Computed values

At the PBEsol+D3 level, a neutral Se vacancy (site 3 of 6) in a sheet of In4Se3S (32-atom cell) (remark: doubtful) shows an E$_{vac}$ − E$_{CBM}$ of 4.8 eV.

According to MS2, the (100) surface of SrScAgTe3 [P21/m] (16.2 Å film) has an E$_{vac}$ − E$_{CBM}$ of 4.5 eV.

According to hybrid DFT (HSE06), the half-Heusler TiIrAs (110) surface (10.4 Å film) has an E$_{vac}$ − E$_{CBM}$ of 4.0 eV.

At the hybrid DFT (HSE06) level, the Na$_{4}$TlI$_{5}$ (010) surface [Immm] (9.9 Å film) shows an E$_{vac}$ − E$_{CBM}$ of 2.1 eV.

At the hybrid DFT (HSE06) level, the ordered Mg$_{0.5}$Cd$_{0.5}$S$_{0.5}$Se$_{0.5}$ (010) surface [Pm] (10.4 Å film) shows an E$_{vac}$ − E$_{CBM}$ of 3.6 eV.

According to AM05, the RbNbS$_{3}$ (110) surface [Cmc2$_{1}$] (12.2 Å film) has an E$_{vac}$ − E$_{CBM}$ of 4.1 eV.

According to DFT (r2SCAN), the K$_{2}$AuCoO$_{4}$ (010) surface [Amm2] (8.8 Å film) has an E$_{vac}$ − E$_{CBM}$ of 2.5 eV.

At the HSE12 level, the HgZn$_{2}$Te$_{3}$ (100) surface [I$\bar{4}$m2] (8.8 Å film) shows an E$_{vac}$ − E$_{CBM}$ of 3.5 eV.

At the DFT-PBEsol level, the YScN$_{2}$ (001) surface [I4$_{1}$/amd] (11.6 Å film) shows an E$_{vac}$ − E$_{CBM}$ of 3.3 eV.

According to DFT (r2SCAN), neutral Se$_\text{Pd}$ in a sheet of Pd$_{2}$Se$_{3}$ (20-atom cell) has an E$_{vac}$ − E$_{CBM}$ of 4.5 eV.

At the hybrid DFT (HSE06) level, the Be$_{2}$Zn$_{3}$SSe$_{4}$ (100) surface [I$\bar{4}$m2] (5.7 Å film) shows an E$_{vac}$ − E$_{CBM}$ of 3.6 eV.

At the N12-SX level, the GeS$_{2}$ (100) surface [Fdd2] (9.2 Å film) shows an E$_{vac}$ − E$_{CBM}$ of 3.6 eV.

According to DFT (r2SCAN), a (100) film of Rb2NbO3F (about 10 Å thick) has an E$_{vac}$ − E$_{CBM}$ of 3.0 eV.

At the DFT (LDA) level, Te$_\text{Se}$ (site 1 of 3) in a sheet of ordered HfS$_{0.5}$Se$_{1.5}$ (1 in 18) shows an E$_{vac}$ − E$_{CBM}$ of 5.3 eV.

At the TASK level, the LaTl$_{5}$Te$_{4}$ (100) surface [C2/m] (9.9 Å film) shows an E$_{vac}$ − E$_{CBM}$ of 1.5 eV.

According to DFT (r2SCAN), the ordered In$_{0.6}$Ga$_{0.4}$As$_{0.8}$Sb$_{0.2}$ (11$\bar{2}$0) surface [R3m] (4.2 Å film) has an E$_{vac}$ − E$_{CBM}$ of 3.6 eV.

At the SG4 level, a (001) film of Sr2NF (about 13 Å thick, with Br for the outermost F) shows an E$_{vac}$ − E$_{CBM}$ of 2.5 eV.

At the hybrid DFT (HSE06) level, the ScAg$_{2}$InO$_{4}$ (10$\bar{1}$0) surface [P$\bar{3}$m1] (5.6 Å film) shows an E$_{vac}$ − E$_{CBM}$ of 3.9 eV.

At the DFT (r2SCAN) level, the KBaSb (110) surface [F$\bar{4}$3m] (14.4 Å film) shows an E$_{vac}$ − E$_{CBM}$ of 2.0 eV.

At the DFT (r2SCAN) level, neutral Sn$_\text{Zn}$ in a sheet of SnZnSeTe (36-atom cell) (remark: doubtful) shows an E$_{vac}$ − E$_{CBM}$ of 4.7 eV.

According to optB88-vdW, a 2D sheet of Al$_{3}$B$_{5}$N$_{5}$P$_{3}$ [Cm] (1 layer) (remark: doubtful) has an E$_{vac}$ − E$_{CBM}$ of 4.1 eV.

According to GAM, the BeHg$_{2}$Te$_{3}$ (100) surface [Cmc2$_{1}$] (19.6 Å film) has an E$_{vac}$ − E$_{CBM}$ of 3.9 eV.

According to DFT-PBEsol, the (100) surface of Rb2NiSb2 [Cmcm] (14.7 Å film) has an E$_{vac}$ − E$_{CBM}$ of 2.5 eV.

At the hybrid DFT (HSE06) level, the (100) surface of Cu2Ge3O8 [C2/m] (4.8 Å film) (remark: not the ground state) shows an E$_{vac}$ − E$_{CBM}$ of 4.7 eV.